DFT results

Task: estimate the GGA-PBE result for NiAs-type PtSb [P6₃/mmc].
Answer: lattice constant a 4.221 Å, lattice constant c 5.548 Å, density 12.29 g/cm³, mean distance to the nearest neighbour 2.789 Å and shortest distance between two atoms 2.774 Å
In the lab, PtSb (P63/mmc) shows a = 4.13, c = 5.483 Å (NiAs type).

Task: estimate the r²SCAN result for a sulfur-on-phosphorus substitution (SP) (next to 6 Hf and 3 Ru) in trigonal RuHfP [P31m] (1/9 substitution).
Answer: lattice constant a 6.371 Å, lattice constant c 3.792 Å, mean distance from the doped site to its 9 nearest neighbours 2.616 Å and change in volume per atom -0.210 %